## amorphous In-Ga oxide (In:Ga = 1:1), O atom (bonded to 3 In; 3.49 Å from the defect) at an O vacancy (charge +2; the missing O was bonded to 3 In; nearest metals In at 1.9 Å, In at 2.3 Å, In at 2.4 Å, In at 3.1 Å and Ga at 3.2 Å)
DFT (r2SCAN) results
remark: not checked against measurements; a learned potential made the glass; without the cell's charged background, about 0.2 eV higher per unit of positive charge; with the core hole its sign may differ
O 1s binding energy shift in the initial-state approximation, relative to the O mean in the pristine film: -0.16 eV
initial-state O 1s core-level binding energy shift relative to the same atom in the defect-free structure: 0.09 eV

## InGaZnO$_{4}$ (amorphous, quench rate = 3 K/ps), O atom (bonded to 2 In, 1 Ga and 1 Zn; 3.10 Å from the defect) at an O vacancy (charge 0; the missing O was bonded to 1 In, 1 Ga and 1 Zn; nearest metals Ga at 1.5 Å, Zn at 1.8 Å, In at 1.8 Å, In at 3.4 Å and Zn at 3.4 Å)
LAK on r2SCAN geometries results
remark: such values missed their lab check; a learned potential made the glass
¹⁷O quadrupolar coupling constant C_Q: -2.71 MHz

## the reaction cyclo[CCCHCHCHCH]* → CCHCHCHCHC* on Si-terminated Mo3Si(110)
rev-vdW-DF2 results
remark: not checked against measurements
reaction energy relative to isolated adsorbed species, without coadsorbate interactions: 0.32 eV

## otherwise H-terminated Si(001)-(2×1) with a top layer of Ge, reaction SiH2* → Si* + H2(g) (elimination from an adsorbed fragment; the group's H leaves with one of its own H atoms) bridging the two atoms of one dimer (Ge and Ge), 2.36 nm² slab cell
ωB97M-V//r2SCAN+rVV10 results
remark: not checked against measurements; a higher saddle may lie on the way
activation energy E$_{a}$: 1.83 eV
E$_{a}$,rev (from adsorbed products): 0.25 eV

## a-InGaZnO (In:Ga:Zn = 1:1:2), random O atom, defects: none
r2SCAN with half a core hole results
remark: such values missed their lab check; a learned potential made the glass
photon energy at which the O K-edge absorption cross-section rises to 0.25 Mb (mean of the 6 sites where the absorber is bonded to 1 In, 1 Ga and 1 Zn, 1 eV broadening, calibrated on the experimental ZnO peak): 531.93 eV
average O K-edge NEXAFS onset energy (5 sites each bonded to 1 In and 3 Zn, 0.25 Mb cross-section criterion, 1 eV broadening, aligned using the experimental ZnO peak): 531.98 eV
E$_{centroid}$ (O K-edge XAS, 528–548 eV, 1 eV broadening, calibrated to expt. ZnO peak, avg. of 32 sites): 538.85 eV
center of gravity of the O K-edge absorption spectrum between 528 and 548 eV (broadened by 1 eV, calibrated against the measured peak of ZnO, lowest of 32 sites): 538.19 eV
highest O K-edge XAS centroid among 32 sites (528–548 eV window, 1 eV broadening, aligned to the experimental peak of ZnO): 539.36 eV
site-to-site variation (1σ) in the O K-edge XAS centroid energy across 32 sites: 0.26 eV

## amorphous SiO$_{2}$ with 4.1 OH/nm², band of the Si-Cl stretch of Cl bonded to Si (mixed with the skeletal bend at Si bonded to two C, Cl and O; one mode per cell) at the reacting site after the step O-H* + SiMe3Cl → O-SiMe2Cl* + CH4, lateral cell size 1.5 nm²
rev-vdW-DF2 results
remark: one small patch, and a learned potential made the glass; the product may have lower forms
mean bond length ⟨r⟩ of the stretching bonds: 2.114 angstrom

## amorphous Si3N4 with 4.3 NH2 and 4.3 NH per nm², inhibitor layer of trimethoxy(phenyl)silane (bound by SiPh(OMe)3 + H* → SiC8H11O2* + CH4O), 1.16 nm² cell, 0.9 molecules per nm²
r2SCAN+rVV10 results
remark: one patch of a glass that a learned potential made; the slab has a lower form; this layer may not form
highest occupied level of the slab relative to vacuum: -4.60 eV
LUMO energy of the slab relative to the vacuum level: -1.29 eV

## otherwise clean Si(001)-2×1 with one Sb atom substituted at the nearest equivalent top-layer site that is not bonded to the site, reaction H* + H* → H2(g) (recombinative desorption) at the two atoms of one dimer (Si-H and Si-H), 2.36 nm² slab cell
r2SCAN+rVV10 results
remark: this method missed its lab check on barriers
activation energy E$_{a}$: 2.59 eV
E$_{a}$,rev (from adsorbed products): 0.49 eV